- Ti<sub>4</sub>SiN<sub>2</sub>(1 3 0) slab in Cmcm: r2SCAN meta-GGA surface energy 1.69 J/m2
- Tl<sub>9</sub>SbTe<sub>6</sub>(1 1 0) slab in I4: r2SCAN+rVV10 surface energy 0.31 J/m2
- Bi<sub>3</sub>Se<sub>2</sub>Br(1 3 1) slab in Cmmm: r2SCAN+rVV10 (remark: perhaps lowered by a distortion) surface energy 0.11 J/m2
- Cu<sub>2</sub>ZnSnTeSe<sub>3</sub>(1 -1 0) slab in P1: r2SCAN+rVV10 (remark: may be polar) surface energy 0.57 J/m2
- CuNiSe<sub>2</sub>(0 1 0) slab in P-1, no spin: RPBE surface energy 0.16 J/m2
- Sr3Al2O6 in C2/c, (20-1) surface: r2SCAN meta-GGA surface energy 1.08 J/m2
- TlPb3Se4 in Cmmm, (130) surface: r2SCAN+rVV10 surface energy 0.43 J/m2
- Mg<sub>2</sub>IrAl(1 1 0) slab in F-43m: r2SCAN meta-GGA surface energy 1.13 J/m2